Calculated properties

The (11-20) surface of KBiS2 in P-3m1 (8.1 Å film) was studied in LAK (remark: doubtful: it includes the strain energy of another functional's geometry), where its surface energy σ equals 0.3 J/m^2.
an Au2 Ga1 Mn1(110) slab in Fm3̄m, #225 (6.7 Å film) was studied in WC (remark: doubtful: it includes the strain energy of another functional's geometry), where its surface energy σ equals 1.2 J/m^2.